## AlN (aluminum nitride), point defect Hf$_\text{Al}$, charge -1, spin 1, about Cs symmetry, nucleus: Al with 4 N at 1.81 to 1.90 Å, 3.24 Å from the atom with the most spin, mean of 2 alike
hybrid DFT (HSE06) results
remark: the ground state is unsure; the isotropic part lacks core polarization
a$_{iso}$(²⁷Al): 38.1 MHz
²⁷Al dipolar hyperfine coupling b (A$_∥$ = a$_{iso}$ + 2b): 1.64 MHz

## ordered Hf$_{0.5}$Zr$_{0.5}$O$_2$ in Pc, Al$_\text{Zr}$–W$_\text{Hf}$ center, polar orthorhombic phase, Hf and Zr in alternate (001) planes, charge -2, spin 3/2, about C1 symmetry, nucleus: Al with 6 O at 1.87 to 2.08 Å, part of the defect, 3.62 Å from the atom with the most spin
PBEsol on HSE06 geometries results
remark: the isotropic part lacks core polarization
a$_{iso}$(²⁷Al): 15.2 MHz
²⁷Al dipolar hyperfine coupling b (A$_∥$ = a$_{iso}$ + 2b): 0.83 MHz

## alpha-aluminum oxide in R-3c, C$_\text{O}$–F$_\text{O}$ center, charge +1, spin 1, about C1 symmetry, nucleus: Al with 5 O at 1.85 to 1.99 Å and 1 C at 1.97 Å, 1.97 Å from the atom with the most spin
r²SCAN on HSE06 geometries results
remark: the ground state is unsure; the isotropic part lacks core polarization
a$_{iso}$(²⁷Al): 6.93 MHz
²⁷Al dipolar hyperfine coupling b (A$_∥$ = a$_{iso}$ + 2b): 3.90 MHz

## HfSiO$_4$ (hafnium orthosilicate) in I4$_1$/amd, Al$_\text{Si}$–Al$_\text{Si}$ center, charge -1, spin 1/2, about Cs symmetry, nucleus: Al with 4 O at 1.70 to 1.81 Å, part of the defect, 1.81 Å from the atom with the most spin
PBEsol on HSE06 geometries results
remark: this charge is never the stable one; the isotropic part lacks core polarization
a$_{iso}$(²⁷Al): -16.9 MHz
²⁷Al dipolar hyperfine coupling b (A$_∥$ = a$_{iso}$ + 2b): 0.73 MHz

## MgO in Fm-3m, Al on Mg's site next to a vacancy of Mg, charge 0, spin 1/2, about Cs symmetry, nucleus: Al with 6 O at 1.91 to 2.06 Å, part of the defect, 3.58 Å from the atom with the most spin
DD-PBE0 on HSE06 geometries results
remark: HSE06, which gave the structure, may spread the hole too far; its structure isn't quite that of the measured centre; the isotropic part lacks core polarization
a$_{iso}$(²⁷Al): -0.70 MHz
²⁷Al dipolar hyperfine coupling b (A$_∥$ = a$_{iso}$ + 2b): 0.40 MHz